* Ca-Y-Pd compound Ca3YPd8 [#160]: DFT (r2SCAN) average Bader charge of Ca 1.36 e, average Bader charge of Y 1.73 e, average Bader charge of Pd -0.73 e
* Tl3Cr2PuSe6 [C2/m]: r2SCAN+rVV10 average Bader charge of Tl 0.54 e, average Bader charge of Cr 1.25 e, average Bader charge of Pu 1.69 e, average Bader charge of Se -0.97 e